Calculated properties

| Crystal | Space group | Case | measured | Method | Computed Eg [eV] |
|---|---|---|---|---|---|
| quartz (silica) | P3₂21, No. 154 | (0001) in-plane biaxial strain of +2%, no out-of-plane cell relaxation | unstrained SiO2 (quartz, P3121): band gap 9.0 eV (approximate) | PBE0@PBE | 8.2 |